First-principles data

| Crystal | Case | Theory | Remark | Anharmonic wavenumber ν̃_anh (Morse approximation) [cm^-1] |
|---|---|---|---|---|
| β-Si₃N₄(0001) with 6.0 NH₂/nm² and 6.0 NH/nm² | band of the N-H stretch of hydrogen-bonded NH2 bonded to two Si (the higher in wavenumber of 2 such; one mode per cell) at the reacting site before the step N-MoCl4* + NH3 → N-MoCl3(NH2)* + HCl (earlier: MoCl5 binds at N-H and loses Cl as HCl; one surface proton had also moved), 1.5 nm² cell | r2SCAN+rVV10 | such values missed their lab check in r2SCAN+rVV10; rough for a hydrogen-bonded group | 2994 |
| hydroxylated (101) face of α-cristobalite SiO₂ with 4.9 OH nm⁻² present as single silanols | band of the O-H stretch of hydrogen-bonded OH bonded to Si (the higher in wavenumber of 2 such; one mode per cell) at the reacting site before the step O-Hf(C5H5)(NMe2)2* → O-HfH(C5H5)(NMe2)* + MeN=CH2 (earlier: HfCp(NMe2)3 binds at O-H and loses NMe2 as HNMe2), 1.6 nm² cell | r2SCAN+rVV10 | such values missed their lab check in r2SCAN+rVV10; rough for a hydrogen-bonded group | 3316 |